Simulation summary

compound	system	functional	WF [eV]
CrB-type ThCo(110) slab	top layer Th, then Co	r2SCAN	2.60